Q: What does ωB97M-V//ωB97X-D3(BJ) give for the gas-phase reaction HCl + cyclo[NHSiH2NHSiH2] → NH2SiH2NHSiH2Cl (second reactant: a molecular model of a silazane ring of two Si; surface modeled: silicon nitride) (remark: not checked against measurements; a structure keeps a stray imaginary mode)?
A: The activation enthalpy at 298 K (from separated reactants, singlet path) is 17.3 kJ/mol.

Task: estimate the ωB97M-V//PBE0-D3(BJ) result for the gas-phase reaction RuF5 + H2 → RuHF4 + HF (remark: not checked against measurements; oxidative addition wasn't searched).
Answer: activation enthalpy at 298 K (one step, from separated reactants) 47.0 kJ/mol, Gibbs energy of activation at 298 K and 1 bar (one step, from separated reactants) 82 kJ/mol, Gibbs energy of activation at 500 K and 1 bar (one step, from separated reactants) 106 kJ/mol and Gibbs energy of activation at 700 K and 1 bar (one step, from separated reactants) 131 kJ/mol

Task: estimate the PBE0-D3(BJ) result for the gas-phase reaction AlHMe2 + H2O → AlHMe(OH) + CH4 (remark: not checked against measurements; the reactants first form a complex; the barrier from the reactants' complex may be much higher).
Answer: activation enthalpy at 298 K (one step, from separated reactants) -21.8 kJ/mol and activation entropy at 298 K and 1 bar (one step, from separated reactants) -154 J/(mol K)

Q: What does ωB97M-V//PBE0-D3(BJ) give for the gas-phase reaction Ga(NEtMe)3 + H2S → Ga(NEtMe)2(SH) + HNEtMe (remark: not checked against measurements; the reactants first form a complex; the barrier from the reactants' complex may be much higher)?
A: The activation enthalpy at 298 K (one step, from separated reactants) is -5.0 kJ/mol, the Gibbs energy of activation at 298 K and 1 bar (one step, from separated reactants) is 45 kJ/mol, the Gibbs energy of activation at 500 K and 1 bar (one step, from separated reactants) is 80 kJ/mol and the Gibbs energy of activation at 700 K and 1 bar (one step, from separated reactants) is 115 kJ/mol.

Task: estimate the r2SCAN-D4//ωB97X-D3(BJ) result for the gas-phase protolysis SiHCl3 + HCOOH → SiCl3OCHO + H2 (remark: the same calculation in ωB97M-V missed its lab check on activation energies).
Answer: activation enthalpy at 298 K (from separated reactants, singlet path) 78.3 kJ/mol

Q: What does PW6B95-D3(BJ)//ωB97X-D3(BJ) give for the gas-phase ligand exchange AlCl3 + SiH2I2 → AlCl2I + SiH2ClI (remark: not checked against measurements)?
A: The activation enthalpy at 298 K (from separated reactants, singlet path) is 24.4 kJ/mol.

Q: What does CCSD(T)//PBE0-D3(BJ) give for the gas-phase reaction NiCp2 + HF → NiCpF + CpH (remark: not checked against measurements; the program warned about an electronic state; the barrier from the reactants' complex may be much higher)?
A: The activation enthalpy at 298 K (one step, from separated reactants) is 99.2 kJ/mol.

Task: estimate the ωB97M-V result for the gas-phase reaction SiCl3OH → SiCl2O + HCl (remark: this method missed its lab check on main-group barriers; the saddle lies below the separated products).
Answer: activation enthalpy at 298 K (one step) 250.8 kJ/mol and activation entropy at 298 K and 1 bar (one step) -1 J/(mol K)

Task: estimate the r2SCAN-D4//PBE0-D3(BJ) result for the gas-phase reaction SiI3OCH(CH3)2 → CH3CHCH2 + SiI3OH (remark: the same calculation in ωB97M-V missed its lab check on main-group barriers).
Answer: activation enthalpy at 298 K (one step) 195.4 kJ/mol

Q: What does ωB97M-V//PBE0-D3(BJ) give for the gas-phase reaction Rh(Me-amd)3 + H2 → RhH(Me-amd)2 + HMe-amd (Me-amd: N,N'-dimethylacetamidinato) (remark: not checked against measurements; oxidative addition wasn't searched)?
A: The activation enthalpy at 298 K (one step, from separated reactants) is 85.3 kJ/mol, the Gibbs energy of activation at 298 K and 1 bar (one step, from separated reactants) is 125 kJ/mol, the Gibbs energy of activation at 500 K and 1 bar (one step, from separated reactants) is 150 kJ/mol and the Gibbs energy of activation at 700 K and 1 bar (one step, from separated reactants) is 174 kJ/mol.

Q: What does PBE0-D3(BJ) give for the gas-phase reaction Ir(thd)(CO)2 + H2 → IrH(CO)2 + Hthd (thd: 2,2,6,6-tetramethyl-3,5-heptanedionato) (remark: not checked against measurements; the saddle lies below the separated products; oxidative addition wasn't searched)?
A: The activation enthalpy at 298 K (one step, from separated reactants) is 124.9 kJ/mol and the activation entropy at 298 K and 1 bar (one step, from separated reactants) is -99 J/(mol K).

Q: What does PBE0-D3(BJ)//ωB97X-D3(BJ) give for the protonolysis reaction NbBr₅(g) + HCOOH(g) → Nb(HCOO)Br₄(g) + HBr(g) (remark: the same calculation in ωB97M-V missed its lab check on activation energies)?
A: The activation enthalpy at 298 K (from separated reactants, singlet path) is 10.5 kJ/mol.

Task: estimate the r2SCAN-D4//PBE0-D3(BJ) result for the gas-phase reaction AlCl2(OiPr) → AlHCl2 + Me2CO (remark: not checked against measurements; the saddle lies below the separated products).
Answer: activation enthalpy at 298 K (one step) 103.4 kJ/mol

Task: estimate the ωB97M-V//ωB97X-D3(BJ) result for the gas-phase reaction HF + Si(OCH3)(OSiH3)3 → Si(OH)(OSiH3)3 + CH3F (second reactant: a molecular model of a methoxy group; surface modeled: silica) (remark: not checked against measurements).
Answer: activation enthalpy at 298 K (from separated reactants, singlet path) 252.1 kJ/mol

Q: What does CCSD(T)//ωB97X-D3(BJ) give for H + WO₂Cl₂ → HCl + WO₂Cl (abstraction, gas phase) (remark: the same calculation in ωB97M-V missed its lab check on activation energies; strong spin-orbit coupling is left out; its basis overbinds saddles with such heavy atoms, so the barrier is probably too low)?
A: The activation enthalpy at 298 K (from separated reactants, doublet path) is 16.3 kJ/mol.

Task: estimate the CCSD(T)//PBE0-D3(BJ) result for the gas-phase reaction CH2F2 → CHF + HF (remark: the same calculation in ωB97M-V missed its lab check on main-group barriers).
Answer: activation enthalpy at 298 K (one step) 328.6 kJ/mol